tetragonal chromium tungsten boride CrWB2 (space group I41md, No. 109) by SevenNet-0 (machine-learned potential) → average volume per atom 9.5 A^3/atom